Calculated properties

orthorhombic Rb₄I₃BrF₄ [Amm2], +1.5% uniaxial strain along [001], other dimensions held by CAM-B3LYP → calculated smallest direct gap 5.731 eV